Calculated properties

We ran DFT (r2SCAN) on a defect pair of Ge incorporated on the Y sublattice and a missing Y atom in cubic yttrium oxide (charge state -2, on the Y site with 6 O neighbors at 2.28 Å and the Y site with 6 O neighbors at 2.25–2.33 Å) (remark: such values missed their lab check, which had only other elements) and found that its initial-state Y 3d core-level shift ΔE_B with respect to the perfect crystal for the atom at 2.8 Å from the defect centre is -0.16 eV, its initial-state Y 3d core-level shift ΔE_B with respect to the perfect crystal for the atom at 3.1 Å from the defect centre is -0.59 eV, its initial-state Y 3d core-level shift ΔE_B with respect to the perfect crystal for the atom at 4.4 Å from the defect centre is -0.96 eV, its initial-state Y 3d core-level shift ΔE_B with respect to the perfect crystal for the atom at 4.5 Å from the defect centre is -0.71 eV, its initial-state Y 3d core-level shift ΔE_B with respect to the perfect crystal for the atom at 4.7 Å from the defect centre is -0.81 eV and its initial-state Y 3d core-level shift ΔE_B with respect to the perfect crystal for the atom at 5.3 Å from the defect centre is -0.78 eV.